First-principles data

a-SiO₂ slab with 4.1 surface OH per nm², reaction O-H* + SiH3Me → O-SiH2Me* + H2 (SiH3Me = methylsilane), 1.45 nm² cell, gas at 10 Pa; transition-state theory on r2SCAN+rVV10 (remark: not checked against measurements; one patch of a glass that a learned potential made; the slab has a lower form); log10 of the prefactor of desorption of the gaseous product in s⁻¹ (250 °C): 11.8; log10 of the rate constant of desorption of the gaseous product in s⁻¹ (250 °C): 12.3